Calculated properties

- zinc-blende HgSe (F-43m), compare: structure: PBE against the same structure energy in PBE above the lower structure in its try's report -25 meV per atom